With SG4, we obtain for a neutral C interstitial defect in tetragonal Ca2Mg5As3N2 in I4/mmm, #139 (24 atoms per supercell) a density of states N(E) averaged over approximately E_F ± 0.4 eV of 0.038 states/eV per atom.
Calculations on the (110) surface plane of tetragonal Mg2ZnN2 in I4/mmm, #139 (11.1 Å slab) with DFT-PBEsol yield a calculated band gap E_g of 0.86 eV.
Calculations on the (110) surface plane of cubic WCrFeAl in F-43m, #216 (8.3 Å slab) with DFT-PBEsol yield an E_surf of 2.70 J m-2.
Calculations on a neutral O self-interstitial in trigonal CdTiTeO6 in P312, #149 (27 atoms per supercell) with hybrid DFT (HSE06) yield a calculated width of the largest electronic gap close to E_F of 3.490 eV and a calculated E_LUMO − E_HOMO of 3.490 eV.
Calculations on the (101) surface plane of tetragonal Nb2Cu in I4/mcm, #140 (7.6 Å slab) with DFT-PBEsol yield an E_surf of 2.53 J m-2.
With DFT-PBEsol, we obtain for monoclinic IrNi2RuCu2 in C2/m, #12 a volume per atom of 11.9 Å3/atom.
Calculations on a Sb substitutional on Se (site 5 of 6) in a sheet of Pt2SSe3 (16.7% Sb-doped) with DFT-PBEsol (remark: doubtful) yield an electron work function of 5.65 eV.
With DFT (r2SCAN), we obtain for the (10-11) surface plane of rhombohedral vanadium sesquioxide (6.0 Å slab) a maximum atom-resolved spin moment of 1.857 μ_B.